DFT results

Measurements on undoped HfO2 (phase not stated) find a band gap of 5.8 eV. A tungsten atom occupying a hafnium lattice site in hafnium(IV) oxide (space group Pca21, No. 29) (1/8 substitution) was studied in evGW0@r2SCAN (remark: doubtful), where its calculated largest gap near EF equals 3.025 eV.
Within HSE06, a two-dimensional structure of S4 Sb6 Te5 is found to have a calculated largest gap near EF of 1.133 eV and a calculated occupied-unoccupied gap of 1.133 eV.
A strontium atom occupying a lanthanum lattice site in Bi1 La3 O6 (space group R-3, No. 148) (1/12 substitution) was studied in HSE06, where its calculated largest gap near EF equals 2.465 eV, its calculated occupied-unoccupied gap equals 1.129 eV, its total spin moment per cell equals 1 μ_B and its maximum spin magnetic moment on a single atom equals 0.141 μ_B.
Within PBEsol+D3(BJ), neutral interstitial lithium in Ca1 O4 Sb2 (space group C2/m, No. 12) (28-atom simulation cell) is found to have a calculated largest gap near EF of 1.520 eV and a calculated occupied-unoccupied gap of 0.030 eV.
A mercury atom occupying an indium lattice site (site 3 of 4) in Al1 Ga2 In4 P7 (space group R3m, No. 160) (1/12 substitution) was studied in HSE06 (remark: doubtful), where its calculated largest gap near EF equals 1.226 eV.
I substituting for Br (site 2 of 2) in Cs2TaSBr5 (space group I4mm) (1 in 20) was studied in vdW-DF2, where its calculated largest gap near EF equals 1.586 eV and its calculated occupied-unoccupied gap equals 1.586 eV.
Within HSE06, Pb substituting for Sc in Sc3GaO6 (space group R-3) (1 in 12) is found to have a calculated largest gap near EF of 2.459 eV, a calculated occupied-unoccupied gap of 0.993 eV, a total spin moment per cell of 1 μ_B and a maximum spin magnetic moment on a single atom of 0.213 μ_B.
Within HSE06+D3(BJ), At1 Bi1 S1 (space group P21/m, No. 11) is found to have a calculated largest gap near EF of 1.919 eV and a calculated occupied-unoccupied gap of 1.919 eV.